Simulation summary

| Crystal | Space group | Case | Method | Remark | Work function [eV] |
|---|---|---|---|---|---|
| Ni2Sn3 | - | (0001) slab, roughly 11 Å in thickness, outermost Ni sites occupied by Co | HSE12 | doubtful | 3.91 |
| YO(10-10) | No. 166 | 10.3 Å thick | DFT (LDA) | - | 3.11 |
| NbW2Mo | - | (010) slab, thickness t ≈ 9 Å (ordered-cell indices), Co substitution at the outermost Mo sites | rev-vdW-DF2 | - | 4.65 |
| LaPdIn4 | Cmcm | (110) surface, 8.8 Å film | DFT-PBEsol | - | 3.65 |
| NaTlO2(001) | No. 141 | 9.4 Å thick | DFT-PBEsol | doubtful | 5.29 |
| Mg3Sc4Cu(110) | No. 123 | 11.5 Å thick | DFT (r2SCAN) | - | 3.52 |
| IrCu8(100) | No. 139 | 7.6 Å thick | vdW-DF2 | - | 4.58 |
| Zr6S3Se8Cl | - | nanosheet, pair in the far arrangement | DFT (r2SCAN) | doubtful | 4.98 |
| Ta5Mo2 | - | (001) film, about 14 Å thick ({310} on the underlying cubic axes) | vdW-DF2 | - | 4.14 |
| Lu2SnCl2 | No. 164 | nanosheet, 1 ML | DFT (LDA) | - | 3.64 |
| W3MoCr2(101) | No. 123 | 11.6 Å thick | r2SCAN+rVV10 | - | 4.28 |
| Sc2RuNi(110) | No. 123 | 11.2 Å thick | DFT (LDA) | - | 3.70 |